First-principles data

Compound & Symmetry & System & Theory & Remark & Result \\
\hline
Na2PtS2 & Immm & -0.8% uniaxial strain along [010] & DFT-HSE06 & - & maximum first-shell bond length around platinum 2.347 Å; average transverse strain 0.133 % \\
Hf2Pt3Cu3 & Pmmm & at 1.5 GPa & DFT-r2SCAN & - & maximum first-shell bond length around platinum 2.814 Å; volumetric change -0.770 % \\
Fe2PtNi9 & Cmmm & +3% [001] uniaxial strain & DFT-PBEsol & - & maximum first-shell bond length around platinum 2.553 Å; average transverse strain -1.067 % \\
Pt4MgGa5 & Cm & +1% [001] uniaxial strain & DFT-r2SCAN & - & maximum first-shell bond length around platinum 3.091 Å; average transverse strain -0.346 % \\
Mn3Co2PtNi2 & Fmm2 & +2.4% isotropic strain within the (001) plane & DFT-PBEsol & doubtful & maximum first-shell bond length around platinum 2.566 Å; strain perpendicular to the (001) plane -2.267 % \\
Fe5Co5PtNi & Imm2 & - & DFT-PBEsol & - & maximum first-shell bond length around platinum 3.009 Å \\
Nb16CuPt & Cmmm & - & DFT-r2SCAN & - & maximum first-shell bond length around platinum 2.826 Å \\
Co2Pt5Ni3 & C2/m & +0.8% biaxial strain in the (001) plane & DFT-PBEsol & - & maximum first-shell bond length around platinum 2.679 Å; strain perpendicular to the (001) plane -0.712 % \\
CoPt3Ni4 & Imm2 & - & DFT-PBEsol & - & maximum first-shell bond length around platinum 2.689 Å \\
PtSi4 & Ccce & at 7.5 GPa & DFT-r2SCAN & - & maximum first-shell bond length around platinum 2.476 Å; volumetric change -4.574 % \\
CePt & Cmcm & +3.6% uniaxial strain along [100] & DFT-PBEsol & - & maximum first-shell bond length around platinum 3.195 Å; average transverse strain -1.331 % \\
MnPt2Al & Cmmm & +1% isotropic strain within the (010) plane & DFT-PBEsol & not the ground state & maximum first-shell bond length around platinum 2.871 Å; strain perpendicular to the (010) plane -1.140 % \\
TaPt6Pb & Amm2 & +0.5% isotropic strain within the (100) plane & DFT-r2SCAN & - & maximum first-shell bond length around platinum 3.138 Å; strain perpendicular to the (100) plane -0.583 % \\
ZrPtSi & Pnma & - & DFT-r2SCAN & - & maximum first-shell bond length around platinum 2.563 Å \\
PtZn7 & Fm-3m & +0.5% biaxial strain in the (110) plane & DFT-r2SCAN & - & maximum first-shell bond length around platinum 2.720 Å \\
IrPt2PdSi4 & Pm & +1% isotropic strain within the (010) plane & DFT-r2SCAN & - & maximum first-shell bond length around platinum 2.972 Å; strain perpendicular to the (010) plane -1.196 % \\
Mo3RuIrPt & Amm2 & at 16 gigapascals & DFT-r2SCAN & - & maximum first-shell bond length around platinum 2.789 Å; volumetric change -4.614 % \\
LaPtAu2 & C2/c & +0.8% uniaxial strain along [100] & DFT-r2SCAN & - & maximum first-shell bond length around platinum 3.142 Å; average transverse strain -0.307 % \\
Hf2PtSe3Te3 & Cm & +0.8% [100] uniaxial strain & HSE06+D3 & - & maximum first-shell bond length around platinum 2.705 Å; average transverse strain -0.117 % \\
MnFePtNi & Pmmm & - & DFT-PBEsol & - & maximum first-shell bond length around platinum 2.595 Å \\
PtPd3P & C2/m & -1% isotropic strain within the (001) plane & DFT-r2SCAN & - & maximum first-shell bond length around platinum 2.384 Å; strain perpendicular to the (001) plane 0.861 % \\
Co2Ni3Pt3Al4 & Pm & at 5 gigapascals & DFT-r2SCAN & - & maximum first-shell bond length around platinum 2.761 Å; volumetric change -2.609 % \\
CoPtCu5 & Cm & -1% isotropic strain within the (001) plane & DFT-PBEsol & - & maximum first-shell bond length around platinum 2.628 Å; strain perpendicular to the (001) plane 0.976 % \\
IrPt5 & C2/m & at 16 GPa & DFT-r2SCAN & - & maximum first-shell bond length around platinum 2.773 Å; volumetric change -4.781 % \\